Simulation summary

orthorhombic MoTa3 (100) (space group Pmma, #51), film thickness 9.2 Å / r²SCAN / density of electronic states g(E) within roughly 0.2 eV on either side of the Fermi level 1.003 states/eV per atom
ScZr3Co8 (space group R3m), Lu substituting for Sc, 1 in 4 / PBEsol / density of electronic states g(E) within roughly 0.4 eV on either side of the Fermi level 1.246 states/eV per atom
tetragonal RhZr4Ge (space group I422, #97), Y dopant on a Zr site, 1 of 16 replaced / r2SCAN+SOC / density of electronic states g(E) within roughly 0.4 eV on either side of the Fermi level 0.936 states/eV per atom
tetragonal IrMg2Si2 (space group P4/mbm, #127) / PBEsol / atomic volume 16.0 Å^3/atom